Calculated properties

crystal, case, theory, remark, result
pyridine adsorbed on α-quartz SiO2(0001) with 9.7 geminal silanols per nm², "coverage 0.70 per nm², intact", RPBE-D3//r2SCAN+rVV10, the same calculation in r2SCAN+rVV10 missed its lab check, "energy of adsorption, negative when adsorption is favorable -0.59 eV"
"acetylacetone (enol) adsorbed on fluorinated monoclinic HfO2(001), with 7.6 bridging F per nm²", "coverage 0.95 per nm², intact", RPBE-D3//r2SCAN+rVV10, "not checked against measurements; one of several forms of this termination; the surface is metastable, as it has a lower form", "energy of adsorption, negative when adsorption is favorable -1.13 eV"
NH₃ on β-Si₃N₄(0001) with 6.0 Si-H and 6.0 NH per nm², "undissociated, 0.67 molecules/nm²", HSE06-D3//r2SCAN+rVV10, not checked against measurements, "energy of adsorption, negative when adsorption is favorable -0.36 eV"
AlBr adsorbate on Mo(110), -, r2SCAN+rVV10//rev-vdW-DF2, "the same calculation in rev-vdW-DF2 missed its lab check; some starts fell apart, so it may be short-lived", "Ead (negative = bound) -3.22 eV; E_f [reference phases: Al(s), HBr(g), H₂(g)] -2.47 eV"
"dicobalt hexacarbonyl tert-butylacetylene adsorbed on Si(110), with one H on each top Si atom", "undissociated, 0.60 molecules/nm²", r2SCAN+rVV10, not checked against measurements, "energy of adsorption, negative when adsorption is favorable -0.67 eV"
cymene adsorbed on Ru(10-11), cymene: p-cymene, RPBE//rev-vdW-DF2, the same calculation in rev-vdW-DF2 missed its lab check, Ead (negative = bound) -0.57 eV; formation energy with CH₄(g) and H₂(g) as reference states 9.43 eV
"BF₃(ads) on a-Al₂O₃, OH site density 7.2 /nm²", "undissociated, 0.90 molecules/nm²", HSE06-D3//r2SCAN+rVV10, "not checked against measurements; one small patch, and a learned potential made the glass; the surface is metastable, as it has a lower form; a bond of the surface opens", "energy of adsorption, negative when adsorption is favorable -1.68 eV"
AlI adsorbed on Al/Ir-terminated IrAl(110), -, optB88-vdW//rev-vdW-DF2, the same calculation in rev-vdW-DF2 missed its lab check, "Ead (negative = bound) -3.32 eV; E_f [reference phases: Al(s), HI(g), H₂(g)] -3.01 eV"
"SiH3(NMe2) adsorbed on W(110), with half a layer of O in threefold hollows (2×1)", "undissociated, 0.88 molecules/nm²", r2SCAN+rVV10, "not checked against measurements; partly dissociated, with a bond stretched by over 18%; at best metastable, as a reacted form is lower in r2SCAN+rVV10", "energy of adsorption, negative when adsorption is favorable -1.66 eV"
HI on clean Cu(111), "undissociated, 1.14 molecules/nm²", r2SCAN+rVV10, "this method missed its lab check; at best metastable, as a reacted form is lower in r2SCAN+rVV10", "energy of adsorption, negative when adsorption is favorable -0.44 eV"